Simulation summary

## SrYGaO4 [I4mm]
PBE results
CBM effective mass: 0.60 mₑ

## NiRb₂F₆ [Fm-3m, No. 225], +1% biaxial strain in the (001) plane
PBEsol results
remark: doubtful
CBM effective mass: 3.30 mₑ

## Y₃CF₅ [P-62m, No. 189]
PBEsol results
CBM effective mass: 0.59 mₑ

## TaYPb₂F₁₂ [C222, No. 21]
BLYP results
remark: doubtful
CBM effective mass: 4.87 mₑ

## Ti₂ZrBa₃O₉ [Cmm2, No. 35], +1.6% biaxial strain in the (100) plane
PBEsol results
CBM effective mass: 0.62 mₑ

## TiO2(B) [C2/m], +2.4% biaxial strain in the (010) plane
optB88-vdW results
CBM effective mass: 1.95 mₑ
lab value: unstrained TiO2 (anatase, I41/amd): electron mass 1 m_e (single crystal)

## ScLaB₂Te₆ [R-3, No. 148]
PBEsol results
remark: doubtful
CBM effective mass: 0.67 mₑ

## FeCaSi₂O₆ [C2/c, No. 15]
PBEsol results
remark: doubtful: the gap is so narrow that the bands may be inverted
CBM effective mass: 4.82 mₑ

## HfSiO4 [P2]
LDA results
CBM effective mass: 0.66 mₑ

## 4H-SiC, +2% biaxial strain in the (11-20) plane, other dimensions held
LDA results
CBM effective mass: 0.36 mₑ
lab value: unstrained SiC (4H, P63mc): electron mass 0.4 m_e (per valley with 3 valleys, used for Richardson constant on (0001))

## ZB InP, -1% biaxial strain in the (001) plane
PBE+D4 results
CBM effective mass: 0.05 mₑ
lab value: unstrained InP (F-43m): electron mass 0.077 m_e (at Γ)

## BSnN₂Cl [I-4m2, No. 119]
PBEsol results
CBM effective mass: 0.24 mₑ

## Cu₂ClI [P4mm, No. 99]
r2SCAN+D4 results
CBM effective mass: 0.29 mₑ

## NbLaBa₂O₆ [C2/m, No. 12], -3% biaxial strain in the (100) plane, other dimensions held
PBEsol results
CBM effective mass: 0.75 mₑ

## TiSiO4 [F-43m], on the lattice of GeSiO4
r2SCAN results
CBM effective mass: 3.10 mₑ

## AlInCu₂O₄ [C2/m, No. 12]
r2SCAN results
CBM effective mass: 0.53 mₑ